r²SCAN+rVV10 gives Pd/m-ZrO2(-111) (single adatom, clean surface) a nearest-neighbor O distance at the lowest-energy site of 2.25 Å, an adsorption height at the most stable site, measured from the clean surface's topmost atom of 0.59 Å, a Bader charge at the lowest-energy site of 0.08 e and a size of the adatom's Hirshfeld spin moment at its lowest-energy binding site of 0.00 μB.

r²SCAN+rVV10 gives a single Cl adatom on uncoated MgO(100) a nearest-neighbor O distance at the lowest-energy site of 2.36 Å, an adsorption height at the most stable site, measured from the clean surface's topmost atom of 2.21 Å, a Bader charge at the lowest-energy site of -0.51 e and a size of the adatom's Hirshfeld spin moment at its lowest-energy binding site of 0.45 μB.

r²SCAN+rVV10 predicts that an adsorbed Co monomer on O-modified Cu(111) (¼ ML O) (remark: the adatom is metastable, as it's lower once it enters or rearranges the surface; the added element's arrangement is assumed) has a nearest-neighbor O distance at the lowest-energy site of 1.80 Å, an adsorption height at the most stable site, measured from the clean surface's topmost atom of 0.63 Å, a Bader charge at the lowest-energy site of 0.85 e and a size of the adatom's Hirshfeld spin moment at its lowest-energy binding site of 2.01 μB.